BEEF-vdW run on Y₆PdCu₅(010) (space group Cmmm), slab thickness = 7.3 Å finished: DOS near EF (about ±0.2 eV) = 0.959 states/eV per atom
MS1 run on Ca₄PdAg (space group P4/mcc), Ni substitutional on Pd (Ni_Pd), 1 out of 4 finished: DOS near EF (about ±0.4 eV) = 0.650 states/eV per atom
BEEF-vdW run on Pt₆Ge₃Si(010) (space group Amm2), slab thickness = 3.5 Å (remark: doubtful: it includes the strain energy of another functional's geometry) finished: surface energy σ = 0.79 J/m2
r²SCAN-L run on A15 V₃Ni, Bi substitutional on Ni (Bi_Ni), 1 out of 8 finished: DOS near EF (about ±0.4 eV) = 1.312 states/eV per atom
r2SCAN run on Sn₂Si₂CGe₃ (space group Cmm2) finished: formation enthalpy = 0.25 eV atom⁻¹
HSE12s run on TiAgIn (space group P63/mmc), (11-20) surface, 4.6 Å film finished: calculated electronic band gap = 0.00 eV
MACE-MPA-0 (machine-learned potential) run on FeRu₂Ir₈ (space group Cm) (remark: not the ground state) finished: formation enthalpy = -0.03 eV atom⁻¹
r²SCAN+rVV10 run on NbS₂ (niobium(IV) sulfide) (space group P6̄m2), isolated sheet, layer count 3 finished: E_vac − EF = 6.28 eV
PBEsol run on PbFe2SnO6 (space group Pmn21) (remark: not the ground state) finished: net magnetization = 0.72 μB per atom
r2SCAN run on K2MgCl2I2 (space group I4/mmm), Te substituting for Cl, 1 in 10 finished: total spin moment per cell = 1 Bohr magnetons, largest local magnetic moment (spin contribution) = 0.468 Bohr magnetons
HSE06 run on Mg₂Pt₅AsP (space group P4mm) (remark: doubtful: it includes the strain energy of another functional's geometry) finished: energy relative to the composition-weighted average of Mg₂Pt₅P₂ and Mg₂Pt₅As₂ in their P4/mmm forms = 3.003 meV atom⁻¹
vdW-DF3-opt1 run on HfRh₂Ga (space group P4/mmm) finished: DOS near EF (about ±0.4 eV) = 0.492 states/eV per atom
r2SCAN run on WSTe, isolated sheet finished: ionization energy = 5.12 eV
r²SCAN+SOC run on Au5Cu4 (space group I4/mmm), (001) surface, 7.3 Å film (remark: doubtful) finished: DOS near EF (about ±0.2 eV) = 0.261 states/eV per atom
r2SCAN run on LaBiO4 (space group P21/c), Hf substituting for Bi, 1 in 4 finished: lattice parameter a = 7.897 Å, b-axis lattice constant = 5.679 Å, lattice parameter c = 7.979 Å, ⟨d⟩ from the doped site to its 6 NNs = 2.090 Å, relative change in mean atomic volume = -1.275 %
HSE06 run on B1 zinc monoxide, Cd substitutional on Zn (Cd_Zn), 1 out of 16 finished: calculated max. energy gap near EF = 2.332 eV, calculated E_LUMO − E_HOMO = 2.332 eV [lab value: undoped ZnO (phase not stated): band gap = 3.4 eV (Zn-excess phosphor)]
vdW-DF-C09 run on Pt₃Ag₂ (space group R3̄m) (remark: doubtful: it includes the strain energy of another functional's geometry) finished: formation enthalpy = -0.01 eV atom⁻¹
rVV10 run on W₂MoVSe₈ (space group Pmm2) finished: DOS near EF (about ±0.4 eV) = 0.383 states/eV per atom
HSE06 run on MgCdS₂(100) (space group P4̄m2), slab thickness = 6.1 Å finished: EA = 3.33 eV
r2SCAN run on Ta₅Mo₄Fe (space group P4/mmm), neutral vacancy on the Mo sublattice (V_Mo) (14-fold site), cell size N_atoms = 40 finished: displacement d_max of the most displaced host atom = 0.043 Å
PBEsol run on TlGeSbBr6 (space group P312) (remark: doubtful) finished: effective mass of electrons = 0.38 m_e
GAM run on AuAg₅(101̄0) (space group P6̄2m), slab thickness = 4.3 Å (remark: doubtful) finished: E_vac − EF = 4.22 eV
r2SCAN run on In₇P₆As (space group C2), neutral interstitial H atom (Hᵢ), cell size N_atoms = 28 finished: displacement d_max of the most displaced host atom = 0.480 Å
HSE06 run on ScInS2 (space group P63/mmc) finished: calculated direct band gap = 2.242 eV, orientationally averaged effective hole mass (harmonic average) = 0.292 m_e
r2SCAN run on KRhTe₂(101̄0) (space group P3̄m1), slab thickness = 14.1 Å finished: surface energy σ = 0.41 J/m2
MS1 run on Mg₁₅PdC₈ (space group F4̄3m) (remark: doubtful: the moment doesn't fit the electron count, so bands are partly filled on this k-mesh) finished: largest local magnetic moment (spin contribution) = 0.414 Bohr magnetons
HSE06 run on ilmenite CdSnO3 (space group R-3) finished: calculated max. energy gap near EF = 2.837 eV, calculated E_LUMO − E_HOMO = 2.837 eV [lab value: band gap = 3.07 eV (ilmenite)]
r²SCAN+rVV10 run on Nb₂V₃Al (space group R3̄m), neutral Nb-on-Al antisite (Nb_Al), cell size N_atoms = 24 finished: DOS near EF (about ±0.4 eV) = 0.994 states/eV per atom
r2SCAN run on YMnVSi2 (space group I-4m2) (remark: doubtful) finished: DOS near EF (about ±0.4 eV) = 0.484 states/eV per atom, electron spin polarization in an energy window around EF = -18.99 %, largest local magnetic moment (spin contribution) = 3.181 Bohr magnetons
rVV10 run on GeS₂ (germanium disulphide) (space group P4₂/nmc), Rh substitutional on Ge (Rh_Ge), 1 out of 8 finished: substitution energy E_sub = 1.57 eV
r2SCAN run on CrB-type scandium monosilicide (space group Cmcm) finished: DOS near EF (about ±0.4 eV) = 0.487 states/eV per atom
PET-OMat-S (machine-learned potential) run on Sb2STe2 (space group R-3m) (remark: doubtful: it includes the strain energy of another functional's geometry) finished: formation enthalpy = -0.15 eV atom⁻¹